Calculated properties

| formula | symmetry | system | method | result |
|---|---|---|---|---|
| Co1 Y3 Zn2 | P4/mmm, No. 123 | at 2 GPa | PBEsol | near-E_F spin polarization -11.61 %; largest atomic spin magnetic moment 0.675 μB; MCA energy (positive for easy-axis anisotropy) 0.006 meV per atom; K_u 0.050 MJ/m³; orbital moment of the most magnetic element 0.050 μB |
| Pt1 S8 Sn2 Zr1 | C2/m, No. 12 | - | r2SCAN | directionally averaged hole effective mass (harmonic mean) 0.945 m_0 |
| BeNa2GeO4 | I-4 | on the lattice of BeAg2GeO4 | PBEsol | G_Hill 43.32 GPa; isotropic Young's modulus in the Voigt–Reuss–Hill (VRH) scheme 110.3 GPa; elastic constant C11 153.8 GPa; elastic constant C12 46.98 GPa; elastic constant C13 64.78 GPa |
| C2 O4 Si1 | C2/c, No. 15 | - | rev-vdW-DF2 | volume 13.1 Å³ per atom |
| Fe3 Mn1 Pd1 Pt1 | Pmm2, No. 25 | - | PET-OMat-S (machine-learned potential) | lowest optical-branch frequency at the BZ center (negative for an imaginary mode) 78.00 cm^-1 |
| Mg1 Mn2 Nb1 O6 | P1, No. 1 | - | r2SCAN | polycrystalline shear wave velocity 3.678 km/s; Debye characteristic temperature from elastic data 552.3 K |
| As1 Bi1 Mg2 O6 | R3, No. 146 | on the lattice of Mg2ScBiO6 | HSEsol | m_e* 0.71 m_0 |
| Xe | P63/mmc | - | rVV10 | directionally averaged hole effective mass (harmonic mean) 1.256 m_0; G_Hill 3.09 GPa; isotropic Young's modulus in the Voigt–Reuss–Hill (VRH) scheme 7.92 GPa; elastic constant C11 10.31 GPa; elastic constant C12 4.55 GPa |